Calculations on Ga$_{5}$InI$_{6}$ (C2/m) with r2SCAN+rVV10 yield a closest Ga–I contact distance of 3.19 Å and a closest In–I contact distance of 3.36 Å.
With DFT-r2SCAN, we obtain for Co3GeSb5 (P2/m) a density of states at the Fermi level of 0.11 per eV per atom.
With r2SCAN+rVV10, we obtain for Ca2YHfBi4 (P2/m) an average Bader volume of Ca of 15.3 Å^3, an average Bader volume of Y of 17.2 Å^3, an average Bader volume of Hf of 17.6 Å^3 and an average Bader volume of Bi of 45.3 Å^3.
Calculations on perovskite OsCaO$_{3}$ with DFT-r2SCAN yield a density of states at the Fermi level of 0.30 per eV per atom.
Calculations on Ba3Y4O9 (R32) with DFT-r2SCAN yield a m$_{n}$* parallel to the (001) plane of 1.5 m₀ and an electron effective mass along [001] of 0.75 m₀.
With DFT-HSE06, we obtain for LaCN$_{2}$F (P2$_{1}$/m) a calculated minimum direct band gap of 4.48 eV and a calculated electronic band gap E$_{g}$ with SOC included of 4.19 eV.
Calculations on Hg$_{2}$MgF$_{6}$ (P4$_{2}$/mnm) with DFT-r2SCAN yield an energy separation between the two highest valence bands of 0.00 eV.
Calculations on C$_{12}$H$_{22}$N$_{10}$O$_{8}$ (P$\bar{1}$) with r2SCAN+rVV10 yield a DOS effective mass m$_{d}$* of the conduction band of 7.4 m₀, a CB effective density of states at 300 K of 5.1e+20 cm^-3, a ΔE to next CB of 1.89 eV, a hole effective mass of 19 m₀, a hole DOS effective mass of 9.9 m₀ and an effective density of states in the valence band at 300 K of 7.8e+20 cm^-3.
With DFT-r2SCAN, we obtain for InAu$_{4}$Ca$_{5}$ (P4/mmm) an E$_{f}$ of -0.77 eV per atom.
With r2SCAN+U, we obtain for RhCoBi$_{2}$O$_{6}$ (P2$_{1}$/c) a single-crystal elastic constant C46 of 0.1 GPa.
Calculations on Co$_{4}$Y$_{2}$Ge$_{3}$P (P4mm) with DFT-r2SCAN yield a ρ$_{calc}$ of 7.28 g/cm^3.
Calculations on LaBi2RuO8 (Cmmm) with DFT-r2SCAN yield a calculated VBM–CBM gap of 0.00 eV.